Computed values

* pristine W(110), reaction Ta(NMe2)5 → Ta(NMe2)4* + NMe2* (Ta(NMe2)5 = pentakis(dimethylamido)tantalum) at a full inhibitor layer of acetic acid (bound by AcOH → C2H3O2* + ½ H2; 7.4 per nm²), slab cell with a surface area of 1.48 nm²: optB88-vdW//r2SCAN+rVV10 (remark: not checked against measurements; a surface atom is drawn up, over an unknown barrier; from a constrained structure, not a true saddle; the inhibitors move aside, over an unknown barrier) energy of the transition state with respect to the separated reactants 6.65 eV, activation barrier from the adsorbed state 7.48 eV, ΔE$_{TS}$, inhibited minus uninhibited surface, each at its best site 8.59 eV